Within vdW-DF2, monoclinic La6SbBi3As2 (C2) (remark: doubtful: it includes the strain energy of another functional's geometry) is found to have a ΔH_mix relative to La6SbBi5 (C2/m) and La6SbAs5 (C2/m) of 24.81 meV per atom.